{"formula": "Si-H bond cleavage in Si(SiH₃)₃-H (Si cluster model) by aqueous HF", "case": "microsolvated by 6 extra waters, 1 mol/L etchant, associative route", "xc": "r2SCAN-D4/SMD//B3LYP-D4", "remark": "this method missed its lab check", "activation free energy at 25 °C (largest rise from the reactants or any earlier minimum) [kJ mol⁻¹]": 83.7, "log10 of the per-bond transition state theory rate in s⁻¹ at 25 °C in 1 M etchant": -1.9}
{"formula": "amorphous gallium zinc oxide with an atomic Ga:Zn ratio of 1:2", "case": "O atom (of those within 4 Å) whose 1s level changes most at an O vacancy (charge +2)", "xc": "HSE06 ΔSCF on r2SCAN geometries", "remark": "not checked against measurements; a learned potential made the glass; most sites include a lasting rearrangement of the glass", "1σ of the O 1s CLS (N = 31 sites) [eV]": 0.56}
{"formula": "diamond (Fd-3m) with Sb on 3.12% of the C sites (5.5×10²¹ cm⁻³)", "case": "periodic array of neutral dopants, at the undoped r2SCAN lattice, no spin-orbit coupling", "xc": "HSE06 on r2SCAN geometries", "remark": "not checked against measurements", "electron–dopant coupling strength (RMS matrix element × cell volume, Δk = 1.25 Å⁻¹, 0.34 eV from the CB edge) [eV Å³]": 20}
{"formula": "clean Cu(111)", "case": "surface Cu atom (bonded to 9 Cu, and to Al of the adsorbate; 0.1 Å below the adsorbate-free surface's top heavy atom) beside intact adsorbed Al(OMe)3, adsorbed at an areal density of 1.14/nm²", "xc": "PBEsol ΔSCF on r2SCAN+rVV10 geometries", "remark": "its lab check passed, but had no case like this", "Cu 2p3/2 core-level binding energy (CLBE, Fermi-level reference, aligned to one measured peak) [eV]": 932.97, "Cu 2p3/2 BE shift from the substrate signal [eV]": 0.16}
{"formula": "clean Pd(111)", "case": "Hf atom (bonded to 4 Cl, and to 3 Pd of the surface) of intact adsorbed HfCl4, adsorbed at an areal density of 0.95/nm²", "xc": "RPBE ΔSCF on r2SCAN+rVV10 geometries", "remark": "its lab check passed, but had no case like this; its calibration, in a metal, may not carry over; less sure for a transition metal in a compound", "Hf 4f7/2 core-level binding energy (CLBE, Fermi-level reference, aligned to one measured peak) [eV]": 15.59}
{"formula": "H-passivated Si(001)-(2×1) with rebonded SB step edges", "case": "reaction SiH3(g) + H* → SiH4(g) (abstraction by a radical) at a surface Si atom that is rebonded to a step, surface cell area 4.73 nm²", "xc": "HSE06-D3(BJ)//r2SCAN+rVV10 with a CCSD(T) cluster correction", "remark": "not checked against measurements; the surface has already gained unpaired spins", "adsorption energy prior to reaction, negative for binding [eV]": -0.60}
{"formula": "Pt(CO) adsorbed on Si-terminated PtSi(011) (b < a < c) precovered with 12.7 Pt nm⁻²", "case": "1.58 nm² surface supercell", "xc": "rev-vdW-DF2", "remark": "this method missed its lab check on clean surfaces; the surface itself rearranges; the layer rearranges into a lower form than its reference; the layer is metastable", "formation energy relative to Pt(s), CH₄(g), H₂O(g) and H₂(g) [eV]": 1.07, "adsorption energy relative to that on the clean surface (positive = destabilized) [eV]": -0.12}
{"formula": "B-Lu codoped zincblende AlN with 4.17% and 4.17% of the cations replaced, respectively", "case": "zero external stress, random alloy modelled by one Al₄₄B₂Lu₂N₄₈ SQS", "xc": "HSE06 on r2SCAN+rVV10 geometries", "remark": "not checked against measurements", "ΔE relative to wurtzite [meV per formula unit]": 58.6}